Simulation summary

HSE06 predicts that TaMo2N3 (#162) has a density of states within about 0.4 eV of the Fermi level of 0.337 states/eV per atom.

HSE06 gives a neutral Hf vacancy in Ba2HfTe4 (P21/m) (28-atom cell) a calculated widest gap near the Fermi level of 1.030 eV, a calculated gap between filled and empty levels of 0.000 eV, a net spin moment of the cell of 2 μB and a largest spin moment on one atom of 0.536 μB.

r2SCAN gives AcZnPO (#129) an energy of formation of -2.06 eV per atom.

BEEF-vdW gives CdScBi (#129) a density of states within about 0.4 eV of the Fermi level of 0.535 states/eV per atom.

SCAN+rVV10 gives the neutral Kr interstitial in H4CoO2Br2 (#12) (27-atom cell, μi = μi(pure element)) (remark: doubtful: it includes the strain energy of another functional's geometry) a defect formation energy of 1.49 eV.

r2SCAN+SOC gives Hf3ZrW4Ag4 (I4mm) a density of states within about 0.4 eV of the Fermi level of 0.462 states/eV per atom.

PBEsol predicts that Ti5Re3 (#25) has an energy of formation of -0.23 eV per atom.

HSE06 predicts that a substitutional Ti impurity at the Hf site in Hf2NbPd9 (#123) (1 in every 4 substituted) has a substitution energy of 0.44 eV.